Computed values

CH3CHC on the (110) surface of molybdenum | rev-vdW-DF2 (remark: some starts fell apart, so it may be short-lived) | nearest surface Mo distance from adsorbate C 2.11 Å | nearest surface Mo distance from adsorbate H 2.09 Å | longest C-C bond length in the adsorbate 1.52 Å | maximum C–H bond distance in the adsorbate 1.15 Å